{"formula": "CsNaCdS2", "sg": "P3m1", "xc": "DFT-r2SCAN", "mass density [g/cm3]": 3.861, "⟨dNN⟩ [Å]": 2.787, "lattice constant a [Å]": 4.460, "length of lattice vector c [Å]": 8.300, "average Na-site bond length (7 nearest neighbors) [Å]": 2.918}
{"formula": "Nb4CN", "sg": "I-4m2", "xc": "DFT-r2SCAN", "mass density [g/cm3]": 7.843, "⟨dNN⟩ [Å]": 2.105, "lattice constant a [Å]": 4.399, "length of lattice vector c [Å]": 8.702, "average Nb-site bond length (3 nearest neighbors) [Å]": 2.169}
{"formula": "Ca8AgPd3", "sg": "P422", "xc": "DFT-r2SCAN", "mass density [g/cm3]": 3.637, "⟨dNN⟩ [Å]": 3.070}
{"formula": "Ba2SrTl2AsP3", "sg": "Cm", "xc": "DFT-r2SCAN", "mass density [g/cm3]": 5.911, "⟨dNN⟩ [Å]": 2.806, "lattice constant a [Å]": 16.79, "unit-cell parameter b [Å]": 4.525, "length of lattice vector c [Å]": 7.240, "conventional-cell β [degrees]": 106.5}